Computed values

The (001) facet of yttrium copper germanide YCu2Ge2 (I4/mmm) (terminated by half a plane of Y over Ge) was studied in DFT-r2SCAN, where its electron work function equals 3.21 eV.